DFT results

Calculations on Pd5CuIn4 (P4/mmm) with PBEsol yield a lowest zone-centre optic mode frequency (negative when imaginary) of 47.88 1/cm.

With r2SCAN+D3(BJ), we obtain for the (010) surface of Pd5Se (C2/m) (8.7 Å film) an electronic density of states near the Fermi level (within about 0.2 eV) of 0.855 states/eV per atom.

With PBEsol, we obtain for Ba3Ag5 (Cmcm) an electronic density of states near the Fermi level (within about 0.4 eV) of 0.492 states/eV per atom, a G_Hill of 16.29 GPa, a modulus of elasticity (Hill average) of 42.18 GPa, a VRH Poisson's ratio of 0.294, a polycrystalline longitudinal elastic wave velocity v_l of 2.850 km s⁻¹ and a v_t (polycrystal) of 1.539 km s⁻¹.

With r2SCAN+D3(BJ)-ATM, we obtain for a (1 0 0)-oriented surface of ordered K0.2Na0.8I (Immm) (slab thickness = 6.9 Å) an electron affinity of 1.92 eV.

With EAM (force field), we obtain for the (110) surface of PtAu3 (P4/mmm) (6.1 Å film) a surface energy γ of 0.68 J/m2.

With r2SCAN, we obtain for Al substituting for Nb (AlNb) in Nb3S4 (P6_3/m) (1 out of 12) an electronic density of states near the Fermi level (within about 0.4 eV) of 0.295 states/eV per atom.

Calculations on In2GaAlSe6 (C2/c) with r2SCAN+rVV10 yield a formation energy from the elements of -0.72 eV per atom.

With rev-vdW-DF2, we obtain for Hf substituting for Sc (HfSc) (next to 12 Al, 3 La and 1 Sc) in LaSc3Al8 (Cm) (1 out of 9) (remark: doubtful: it includes the strain energy of another functional's geometry) an energy of substitution of 0.46 eV.

Calculations on a sheet of ScSb3Se4Te2 (Cm) (2 layers) with r2SCAN+D3(BJ) yield a cleaving energy of 0.42 J/m2.

With PBEsol, we obtain for a neutral vacant Cu site (VCu) in Zr3PtCu2Al3 (P31m) (vs. pure elements, 27 atoms/cell) a defect formation enthalpy ΔH_f of 2.13 eV.

Calculations on NiCu3 (I4/mmm) with PBEsol yield an electronic density of states near the Fermi level (within about 0.2 eV) of 0.365 states/eV per atom.

With MACE-MPA-0+D3(BJ) (machine-learned potential), we obtain for C substituting for N (next to 2 Al and 2 Sc) in Sc5Al3N8 (P-4) (1 in 16) an energy of substitution of 3.84 eV.

With PBEsol, we obtain for a neutral vacant Y site (VY) (next to 5 Au and 2 Pt) in Y4PtAu3 (Pmm2) (periodic cell with 32 atoms) an electronic density of states near the Fermi level (within about 0.4 eV) of 0.648 states/eV per atom.

With MACE-MPA-0 (machine-learned potential), we obtain for Zn substituting for Mg (ZnMg) (site 3 of 3) in Ca2Mg9La (C2/m) (1 out of 27) an energy of substitution of -0.22 eV.

Calculations on a (001) film of ScGaAl (thickness t ≈ 8 Å (ordered-cell indices)) with PBEsol yield an electronic density of states near the Fermi level (within about 0.2 eV) of 0.631 states/eV per atom.

Calculations on Li substituting for Ni in wolframite-type NiMoO4 (P2/c) (1 in 4) with PBEsol (remark: not the ground state) yield a total magnetic moment per cell of 5 Bohr magnetons and a highest spin moment of any atom of 1.232 Bohr magnetons.

With rev-vdW-DF2, we obtain for InAl4GaTe3Se3 (Cm) a formation energy from the elements of -0.49 eV per atom.

With PBEsol, we obtain for a (11-20)-oriented surface of BaPd2Ge (R-3m) (slab thickness = 8.7 Å) a surface energy γ of 0.97 J/m2.

With vdW-DF-C09, we obtain for Ca2PtO4 (Pbam) a theoretical energy gap of 1.03 eV.

With HSE06, we obtain for NaAlSe2 (I-42d) a directionally averaged hole effective mass (harmonic mean) of 0.616 m_0 and a highest zone-center phonon frequency of the computed cell of 382.0 1/cm.

Calculations on SrCaRuH6 (F-43m) with PBEsol yield an electron effective mass m* of 0.67 m_0.

Calculations on Nb6AsPS12 (Pm) with PBEsol (remark: doubtful: the cell and its end members may not have kept one structure) yield a ΔE_mix vs. P21/m Nb3AsS6 and P21/m Nb3PS6 of 0.508 meV per atom.

Calculations on the (010) surface of K2PbSn2Se4 (C2/m) (8.3 Å film) with PBEsol yield a valence band maximum below the vacuum level of 4.01 eV.

Calculations on a (1 0 0)-oriented surface of NiSi (Pmmn) (slab thickness = 5.9 Å) with r2SCAN yield a mean NN distance of 2.290 Å, a film thickness t from the outermost nuclear positions of 4.307 Å and a minimum nearest-neighbour distance of 2.252 Å.

Calculations on a (1 0 0)-oriented surface of Sr2Pd2Al (Fdd2) (slab thickness = 7.7 Å) with r2SCAN yield an electronic density of states near the Fermi level (within about 0.2 eV) of 0.681 states/eV per atom.

Calculations on the (110) surface of WO2 (Fm-3m) (13.8 Å film) with vdW-DF3-opt2 yield an E_vac − E_F of 4.29 eV. In experiments on WO2 (P21/c), the work function is 4.95 eV.

With PBEsol, we obtain for a (0 0 1)-oriented surface of AlNbO4 (P2/c) (slab thickness = 9.7 Å) a surface energy γ of 1.46 J/m2.

With r2SCAN, we obtain for a (0 0 1)-oriented surface of Li3Ba2NbN4 (C2/c) (slab thickness = 14.3 Å) an electron affinity of 1.06 eV.

With HSE06, we obtain for a (11-20)-oriented surface of K6O2Se (P-31m) (slab thickness = 10.3 Å) an electron affinity of 1.00 eV.

With rev-vdW-DF2, we obtain for cubic Laves phase TaCr2 an electronic density of states near the Fermi level (within about 0.4 eV) of 1.083 states/eV per atom.

Calculations on a neutral vacant Fe site (VFe) (next to 6 Fe, 5 Mn and 3 Ni) in Mn3Fe3Ni (R3m) (vs. pure elements, 28 atoms/cell) with PBEsol (remark: doubtful) yield a defect formation enthalpy ΔH_f of 2.39 eV.

With r2SCAN, we obtain for O substituting for N (ON) in MgCoNi2N (P2/m) (1 out of 6) a unit-cell edge length a of 3.726 Å, a b-axis lattice constant of 3.824 Å, a c-axis lattice parameter of 3.824 Å, a mean dopant-site bond length (CN = 6) of 1.934 Å and a relative change in volume per atom of 0.655 %.